Computed values

[r²SCAN+rVV10] α-cristobalite SiO2(101) with 4.9 single silanols per nm², etch step (*NH)Si(CH3)3 + H2O(g) → *NH2 + Si(CH3)3(OH)(g) (H2O breaking the last Si-N back bond), 1.63 nm² cell: Si-O distance at the transition state (a bond that the reaction forms) = 2.15 Å, N-H distance at the transition state (a bond that the reaction forms) = 1.03 Å, scissile O–H bond length in the transition structure = 2.23 Å, scissile Si–N bond length in the transition structure = 1.94 Å